Computed values

NaSrP (F-43m) by optB88-vdW (remark: doubtful) => directionally averaged hole effective mass (harmonic mean) 1.295 m₀
Cl6InK2Sc (R-3, #148) by r2SCAN+rVV10 (remark: doubtful) => directionally averaged hole effective mass (harmonic mean) 1.104 m₀
PbSe6Si2Sn (P312, #149) by r2SCAN+rVV10 (remark: doubtful: the gap is so narrow that the bands may be inverted) => directionally averaged hole effective mass (harmonic mean) 1.124 m₀
AgBHg2S4 (I-4, #82) by TASK (remark: doubtful) => directionally averaged hole effective mass (harmonic mean) 0.330 m₀
GaAl4As5 (I-4m2) by WC => directionally averaged hole effective mass (harmonic mean) 0.208 m₀
In2Se2Te2Zn (C2, #5) by DFT-r2SCAN => directionally averaged hole effective mass (harmonic mean) 0.248 m₀
ordered Mg0.75Hg0.25O (P3m1, #156) by rMS-RPBEl (remark: doubtful) => directionally averaged hole effective mass (harmonic mean) 0.891 m₀
Cs3RbN6Cl2 (P4) by r2SCAN+D3(BJ) (remark: doubtful) => directionally averaged hole effective mass (harmonic mean) 2.739 m₀
ordered Ga0.4Al0.6P0.8As0.2 (Imm2, #44) by TASK => directionally averaged hole effective mass (harmonic mean) 0.316 m₀
Br4ORbV (C2, #5) by DFT-r2SCAN (remark: doubtful) => directionally averaged hole effective mass (harmonic mean) 4.977 m₀
Ba2AlNbO6 (barium aluminum niobate) (Fm-3m, #225) by DFT-HSE06 (remark: doubtful) => directionally averaged hole effective mass (harmonic mean) 1.196 m₀
MnZnS2 (P-4m2) by MGGAC => directionally averaged hole effective mass (harmonic mean) 1.821 m₀, maximum local spin moment 4.298 μB